Calculated properties

Crystal & System & Functional & Remark & Result \\
\hline
InGaZnO$_4$ quenched into the amorphous state at 3 K ps⁻¹ & Ga atom (bonded to 4 O; 3.69 Å from the defect) at an O vacancy holding one H (charge +1; as H on metal; the missing O was bonded to 1 Ga and 2 Zn; nearest metals Ga at 1.5 Å, Zn at 2.0 Å, Zn at 2.6 Å, Ga at 2.9 Å and Ga at 2.9 Å) & LAK on r²SCAN geometries & such values missed their lab check; a learned potential made the glass; includes a lasting rearrangement of the glass; the sign means little, as η is near 1 & quadrupole coupling C_Q of ⁷¹Ga -9.8 MHz \\
Si & N$_{i}$-Sb$_{Si}$ pair, charge +1, Cs symmetry, local vibrational mode: the highest of 2 & DFT-r2SCAN & - & harmonic wavenumber 898 cm-1; harmonic wavenumber (64-site cell, one k-point) 930 cm-1; harmonic wavenumber (¹⁵N in place of ¹⁴N at the defect's N) 875 cm-1 \\
SiMeCl3 adsorbed on α-cristobalite SiO2(101) with 2.4 OSiMe3 and 2.4 OH per nm² & coverage 0.61 per nm², intact & RPBE-D3//r²SCAN+rVV10 & not checked against measurements; one of several forms of this termination & adsorption energy (negative if bound) -0.42 eV \\
fluorinated ($\bar{1}$11) facet of m-HfO$_2$ (θ_F = 18.3 nm⁻²) & N atom (bonded to 2 C and Hf, and to Hf of the surface; N-C 1.48 to 1.49 Å, N-Hf 2.35 Å, N-surface Hf 2.16 Å) of intact adsorbed Hf(NMe2)4, coverage 0.76 per nm² & r²SCAN on r²SCAN+rVV10 geometries & the surface is metastable, as it has a lower form; a bond of the surface opens & Bader charge of N (ground state) -1.29 e; Bader charge of N (with the core hole, counting its charge) -1.20 e; adsorbate's gain of Bader electrons with the core hole (which overstates the charge transfer) 0.25 \\
CN* dissociation to C* and N* on Ru(0001) at a precoverage of 3.9 CN nm⁻² & 1.02 nm² cell & harmonic transition-state theory on r²SCAN+rVV10//rev-vdW-DF2 & the same calculation in rev-vdW-DF2 missed its lab check on clean surfaces' barriers & log10 of the forward rate constant in s⁻¹ (200 °C) -3.6; log10 of the forward rate constant in s⁻¹ (300 °C) -0.8; log10 of the forward rate constant in s⁻¹ (400 °C) 1.1; log10 of the backward rate constant in s⁻¹ (300 °C, per site at unit coverages) -5.5 \\
peroxide-type STH defect (q = +2) in a-InGaZnO (In/Ga/Zn = 2/3/1) & on atoms within a few Å of an O site at the top of the valence band, originally bonded to Ga at 1.79 Å, In at 2.06 Å & DD-PBE0 & a learned potential made the glass; not checked against measurements, and a related check on crystals missed; one site in one model & transition level below conduction band (+2/0) 1.88 eV; transition level above valence band (+2/0) 1.80 eV \\